Computed values

Q: What does DFT-r2SCAN give for the (110) surface of Hf3Sn in Cmcm?
A: The surface energy is 1.56 J/m2.

Q: What does r²SCAN+rVV10 give for Ba6BiP3 in Pmn21?
A: The bulk modulus is 29 GPa.

Q: What does r²SCAN, of the electrons alone, at long wavelengths give for CdZn4O5 in Cmc21?
A: The birefringence is 0.011 and the refractive index is 2.197.

Task: estimate the r²SCAN+rVV10 result for barium tin antimonide (BaSnSb₂) in I4/mcm.
Answer: bulk modulus 36 GPa